- Ta2WB6 [R-3m]: DFT-HSE06 calculated VBM–CBM gap 0.00 eV
- Ru5Pt2(010) surface [Immm], 5.7 Å film: vdW-DF calculated VBM–CBM gap 0.00 eV
- Cr2Ga2SeS5 [Cm]: vdW-DF2 calculated VBM–CBM gap 0.98 eV
- VCoSi(11-20) surface [R-3m], 5.6 Å film: DFT-r2SCAN calculated VBM–CBM gap 0.00 eV
- Ti6PdSb [Pm-3]: DFT-PBEsol calculated VBM–CBM gap 0.00 eV
- Pb4O2SBr2 [C2/m], (010) surface, 4.1 Å film: HISS calculated VBM–CBM gap 3.42 eV
- Zr2TaC2N(11-20) surface [P3m1], 4.8 Å film: DFT-HSE06 calculated VBM–CBM gap 0.00 eV
- Co4Al5Si(010) surface [C2/m], 5.9 Å film: r2SCAN-L calculated VBM–CBM gap 0.00 eV
- Sr3Ca4, (101) film, about 9 Å thick ({710} on the underlying cubic axes), with Ba for the outermost Ca: rev-vdW-DF2 calculated VBM–CBM gap 0.00 eV
- Ta2WGe3Si3 [C2]: DFT (LDA) calculated VBM–CBM gap 0.00 eV
- Ga2Al3As3Sb2 [I-4m2]: DFT-HSE06 calculated VBM–CBM gap 1.49 eV
- K2CdSiTe4 [I-42m], (100) surface, 12.7 Å film: revTPSS calculated VBM–CBM gap 1.54 eV
- Ba2SrAg(010) surface [Pnma], 5.5 Å film: DFT-r2SCAN calculated VBM–CBM gap 0.00 eV
- Ca2Cu2Sn(010) surface [C2/c], 11.2 Å film: DFT-HSE06 calculated VBM–CBM gap 0.00 eV
- SrNiIn [Pnma]: DFT-HSE06 calculated VBM–CBM gap 0.00 eV
- KSnFI2 [P21/m], sheet, 1 layer: r2SCAN+D3(BJ) calculated VBM–CBM gap 3.10 eV
- rhombohedral HoOF(10-11) surface, 6.4 Å film: DFT-HSE06 (remark: doubtful) calculated VBM–CBM gap 6.06 eV
- Ta6RhPt5(001) surface [Immm], 11.8 Å film: HISS calculated VBM–CBM gap 0.00 eV
- ScPd2In7(100) surface [I4/mmm], 4.5 Å film: DFT (LDA) calculated VBM–CBM gap 0.00 eV
- Y3Rh2Sn [P4/mmm], (101) surface, 9.7 Å film: DFT-PBEsol calculated VBM–CBM gap 0.00 eV
- La2SbTe3(100) surface [P4/nmm], 11.1 Å film: DFT (LDA) calculated VBM–CBM gap 0.00 eV
- La2AgNi3As4 [P-4m2]: PBEsol+DMFT calculated VBM–CBM gap 0.00 eV
- KAuC2 [C2/m]: GAM calculated VBM–CBM gap 2.09 eV
- Mg4Zn4SeTe7 [Pmm2]: B3LYP calculated VBM–CBM gap 2.42 eV